First-principles data

When ZnAl2SnN4 in I-4 is calculated with PET-OMAD-S+D3(BJ) (machine-learned potential), the Hill shear modulus is 83.93 GPa, the VRH Young's modulus is 217.2 GPa, the C11 is 241.6 GPa, the C12 is 147.3 GPa, the C13 is 142.3 GPa and the C33 is 235.9 GPa.

We ran r2SCAN meta-GGA on TiCoAl in I4mm and found that its computed bandgap energy is 0.00 eV.

We ran PET-OMat-S (machine-learned potential) on Ta in Im-3m (-1.2% uniaxial strain along [111]) and found that its ΔE vs. the undeformed cell is 0.849 meV atom⁻¹ and its uniaxial tensile stress (negative in compression) is -1.229 GPa.

When CHf3N2 in Immm (on the lattice of Hf3BN2) is calculated with r2SCAN meta-GGA, the electronic density of states near the Fermi level (within about 0.2 eV) is 0.253 states/eV per atom.

We ran r2SCAN meta-GGA on La2CuGeAl6 in P4mm and found that its electrical resistivity at 300 K is 38.5 μΩ-cm.

We ran HSE06 hybrid DFT on LiThNSe in R-3m and found that its computed direct band gap is 2.907 eV.

When GaAlS2Se in Cm is calculated with rVV10, the formation energy from the elements is -0.90 eV atom⁻¹.

We ran r2SCAN meta-GGA on HgS2Sn in R3m and found that its V/N is 26.6 A^3/atom.